First-principles data

| crystal | system | theory | remark | energy relative to the polar form [meV per 4-atom cell] |
|---|---|---|---|---|
| an SnS-type monolayer of GeS | at -2% strain along the armchair axis with the other axis held, in a form with no polar shift, on the polar form's lattice | r²SCAN | not checked against measurements | 885.46 |
| single layer of SnS-type SnTe | at +1% biaxial strain, in a form with no polar shift, on the polar form's lattice | r²SCAN | not checked against measurements | 60.43 |
| single layer of SnS-type SnSe | at +1% biaxial strain, in a form with the polar displacement turned along the zigzag axis, on the polar form's lattice | r²SCAN | not checked against measurements | 163.60 |
| single layer of SnS-type GeSe | at -2% biaxial strain, in a form with no polar shift, on the polar form's lattice | HSE06 on r2SCAN+rVV10 geometries | not checked against measurements | 428.76 |
| single-layer SnS sheet with the SnS-type lattice | at +4% strain along the armchair axis with the other axis held, in a form with the polar displacement turned along the zigzag axis, on the polar form's lattice | GGA-PBEsol | not checked against measurements | 29.89 |